r²SCAN run on orthorhombic SrAgZn2In [Imm2] finished: volume = 23 Å³/atom
r²SCAN run on trigonal Ba6PtAgIn [P312] (remark: metallic, and in good metals electrons carry most of the heat) finished: bulk over shear modulus = 2.50, longitudinal sound speed = 2.34 km/s, transverse sound speed = 1.20 km/s, mean sound speed = 1.34 km/s, Debye temperature = 108 K, minimum lattice thermal conductivity = 0.19 W/(m K)